DFT results

Crystal; Space group; System; Method; Remark; Result; experiment
tetragonal SnF2; -; Sn-site In (InSn), 12.5% In doping; DFT (PBEsol); -; "theoretical widest gap in the density of states around E_F 1.450 eV; theoretical HOMO-LUMO energy gap ΔE_HL 0.341 eV"; -
perovskite KZnF3; -; neutral K monovacancy (VK), 35-atom supercell; PBEsol0; -; "theoretical widest gap in the density of states around E_F 6.525 eV; theoretical HOMO-LUMO energy gap ΔE_HL 0.000 eV"; -
Br3 Cs2 I3 Sn1; #42; Br-site Te (TeBr) (site 2 of 2), substitution level 1/12; DFT (PBE); -; "theoretical widest gap in the density of states around E_F 0.231 eV; theoretical HOMO-LUMO energy gap ΔE_HL 0.231 eV"; undoped Br3 Cs2 I3 Sn1 (cubic, Fm-3m): band gap 1.43 eV
InScN2; Cm; -; B3LYP; -; "theoretical widest gap in the density of states around E_F 3.222 eV; theoretical HOMO-LUMO energy gap ΔE_HL 3.222 eV"; -
O8 Ti3 Zr1; #65; neutral Zr monovacancy (VZr), 48-atom supercell; DFT (PBE); doubtful: the moment doesn't fit the electron count, so bands are partly filled on this k-mesh; "theoretical widest gap in the density of states around E_F 1.899 eV; theoretical HOMO-LUMO energy gap ΔE_HL 0.000 eV"; -
Al1 Nb1 O6 Pb2; #6; -; HSE06@PBE; -; "theoretical widest gap in the density of states around E_F 3.095 eV; theoretical HOMO-LUMO energy gap ΔE_HL 3.095 eV"; -
willemite-II Si3N4; I-43d; -; PBE0; -; "theoretical widest gap in the density of states around E_F 6.228 eV; theoretical HOMO-LUMO energy gap ΔE_HL 6.228 eV"; Si3N4 (amorphous): band gap 5.0 eV (approximate value)
WMo3S2Se6; P3m1; neutral Se vacancy (site 4 of 6), 36-atom cell; DFT-LDA; -; "theoretical widest gap in the density of states around E_F 0.327 eV; theoretical HOMO-LUMO energy gap ΔE_HL 0.327 eV"; -
K1 Mg1 N2 Sc1; #115; Mg-site Bi (BiMg), substitution level 1/8; DFT (PBE); -; "theoretical widest gap in the density of states around E_F 0.962 eV; theoretical HOMO-LUMO energy gap ΔE_HL 0.000 eV"; -
Al1 B1 N2; #160; neutral Al antisite on the B site (AlB), 28-atom supercell; HSE06@PBE; -; "theoretical widest gap in the density of states around E_F 4.484 eV; theoretical HOMO-LUMO energy gap ΔE_HL 4.484 eV"; -
Ge1 O8 Si3; #5; neutral Si monovacancy (VSi) (site 2 of 2), 24-atom supercell; DFT (PBEsol); -; "theoretical widest gap in the density of states around E_F 2.742 eV; theoretical HOMO-LUMO energy gap ΔE_HL 1.096 eV"; -
Al2InN3; Cmc21; neutral In vacancy, 48-atom cell; HSE06 hybrid DFT; -; "theoretical widest gap in the density of states around E_F 1.098 eV; theoretical HOMO-LUMO energy gap ΔE_HL 0.608 eV; net spin magnetisation per cell 3 μ_B; largest local magnetic moment (spin contribution) 0.520 μ_B"; -